Calculated properties

Task: estimate the HSE result for Cs2NaZnF6 (Fm-3m, No. 225).
Answer: formation energy per atom -2.4 eV/atom

Q: What does r²SCAN give for CaGeO (P4/nmm, No. 129)?
A: The formation energy per atom is -1.8 eV/atom.

Task: estimate the TM result for ordered NaGa0.5Al0.5O2 (I-4, No. 82).
Answer: formation energy per atom -2.3 eV/atom

Task: estimate the HSE result for BaCo2Sn2 (I4/mmm) (remark: doubtful: the cell isn't fully relaxed).
Answer: formation energy per atom -0.2 eV/atom